DFT results

1. Zr<sub>2</sub>HfN in Cmc2<sub>1</sub>, (041)-oriented surface: DFT-r2SCAN surface energy 2.06 J/m²
2. ScPd in Pm-3m, (221) surface: DFT-PBEsol surface energy 1.51 J/m²
3. AuAgPd<sub>2</sub> in R3m, (10-14)-oriented surface: DFT-r2SCAN surface energy 1.20 J/m²
4. Pd<sub>3</sub>Mo<sub>2</sub> in C2/m, (20-3)-oriented surface: DFT-r2SCAN surface energy 1.95 J/m²
5. CoVNb in Amm2, (100)-oriented surface: DFT-r2SCAN surface energy 2.72 J/m²
6. ZnSb<sub>2</sub>O<sub>6</sub> in P4<sub>2</sub>/mnm, (001)-oriented surface: DFT-r2SCAN surface energy 1.76 J/m²
7. C14 FeBe2 in P63/mmc, (10-13) surface: DFT-r2SCAN surface energy 2.94 J/m²
8. V2Mo13 in P-1, (11-2) surface: DFT-r2SCAN surface energy 3.06 J/m²
9. Zr<sub>5</sub>Te in C2/m, (100)-oriented surface: DFT-r2SCAN surface energy 1.27 J/m²
10. RbMgCO<sub>3</sub>F in P-62m, (10-11)-oriented surface: DFT-r2SCAN surface energy 0.69 J/m²
11. Ga<sub>3</sub>ZnTi<sub>5</sub> in P6<sub>3</sub>/mcm, (10-10)-oriented surface: DFT-r2SCAN surface energy 1.82 J/m²
12. Sc<sub>6</sub>La<sub>17</sub>SrO<sub>36</sub> in P1, (010)-oriented surface: DFT-r2SCAN surface energy 1.05 J/m²